* reaction Rh(cod)(Cp)* → Rh(Cp)* + cod* on Rh(111) precovered with 5.7 NH per nm², 1.57 nm² cell, cod: 1,5-cyclooctadiene: RPBE//rev-vdW-DF2 (remark: DFT didn't follow the whole path; the reactant is unbound in this method, so this means little) activation barrier from the adsorbed reactant 2.84 eV
* beta-Ga2O3 (C2/m, #12), Va_Ga–In_Ga center, in its lowest form at each charge: HSE06 (remark: not checked against measurements) relaxation volume (charge -1, Fermi level at the valence band top) 6.2 Å³, relaxation volume (charge -1, Fermi level at the conduction band bottom) -1.2 Å³
* 2-atom Co cluster on a single sheet of h-BN, unreacted with the surface: r2SCAN+rVV10 (remark: this method missed its lab check) energy of the heaped or upright form less the flat-lying form -0.42 eV
* α-cristobalite SiO2 (101) with silanol number αOH = 4.9 nm⁻² (single silanols), C atom (in C4H10AlO4; bonded to 3 H and Al) of the adsorbed product of the step O-AlMe(OiPr)* + O3 → O-AlMe(OCMe2-OOOH)* (earlier: AlMe2(OiPr) monomer binds at O-H and loses Me as CH4), coverage 0.61 per nm²: r2SCAN ΔSCF on r2SCAN+rVV10 geometries (remark: its lab check passed, but had no case like this; the product may have lower forms) core-level C 1s binding energy (from the vacuum level of the adsorbate-free surface, calibrated to one measured line) 288.92 eV
* a free-standing (111) film of 5 cation layers cut from monoclinic (P21/c) Hf0.5Zr0.5O2, Hf and Zr in alternate planes, with 6 H2O taken up on each face per 49 Å² cell: r2SCAN+rVV10 (remark: not checked against measurements) surface stress along the cell's 7.29 Å edge (positive if tensile) -0.14 N/m, surface stress perpendicular to the cell's 7.29 Å edge (positive if tensile) -1.46 N/m, magnitude of the shear surface stress along the cell's 7.29 Å edge 1.05 N/m
* wurtzite GaN (P63mc), Ga on N's site, charge -1, spin 1/2, about Cs symmetry, nucleus: N with 4 Ga at 1.91 to 1.98 Å, 3.27 Å from the atom with the most spin: r2SCAN on HSE06 geometries quadrupole coupling eQVzz/h of ¹⁴N -0.76 MHz, net spin on the atom (in its Voronoi cell) 0.035 electrons
* amorphous HfO2 with 6.7 OH/nm², reaction O-H* + Hf(MeCp)2Me(OMe) → O-Hf(MeCp)2Me* + MeOH (Hf(MeCp)2Me(OMe) = methoxo(methyl)bis(methylcyclopentadienyl)hafnium) at a full inhibitor layer of acetylacetone (enol) (bound by Hacac + OH* → C5H7O2* + H2O; 3.3 per nm²), less one molecule per cell,, 1.19 nm² cell: optB88-vdW//r2SCAN+rVV10 (remark: not checked against measurements; a spectator ligand has slipped on or left its metal; a surface atom is drawn up, over an unknown barrier; one patch of a glass that a learned potential made) reaction energy (from the separated reactants to the adsorbed products) 0.69 eV
* CoSi (P2_13, #198), point defect Ir_Co: PBEsol (remark: not checked against measurements) formation energy relative to that of Ir's most stable site (extreme Co-rich limit, where a native defect costs no energy) 0.00 eV, formation energy relative to that of Ir's most stable site (extreme Si-rich limit, where a native defect costs no energy) 0.00 eV, formation energy relative to that of Ir's most stable site (chemical potentials midway between their two extremes) 0.00 eV